Crystal	Space group	Method	Result
Th2O2NH	P-4m2	HSE06	computed minimum direct energy gap 4.21 eV
Mg4Te3S	I-42m	HSEsol	E_form -1.1 eV/atom
Li2PdTl	F-43m, no. 216	r2SCAN	cell volume per atom 17 Å3/atom
MgCoO2	Pna2_1, no. 33	r2SCAN+U	largest atomic magnetic moment 2.48 Bohr magnetons; Js 0.00 T; energy gain of the FM state over the most stable alternative spin configuration -26.7 meV per magnetic atom